DFT results

1. VCr3Na4O8 in R-3m: r²SCAN Curie Weiss temperature -171 K